DFT results

- Cu3AgPb2Te6 in #1: DFT (r2SCAN) lattice constant a 7.637 Å, lattice constant b 7.649 Å, lattice constant c 7.723 Å, density 6.614 g/cm³, mean distance to the nearest neighbour 2.642 Å, shortest distance from Te to its first shell of neighbours 2.547 Å
- Ti3Ta2NbGe4 in #38: PET-MAD-S 1.6 (machine-learned potential) volume 16 Å³/atom
- C10H18Br2N4Te2Sn in #2: rVV10 energy of formation -0.2 eV/atom
- PuGe3 in P4/mmm: DFT (PBEsol) density of states within about 0.4 eV of the Fermi level 1.185 states/eV per atom, largest spin moment on one atom 4.569 μB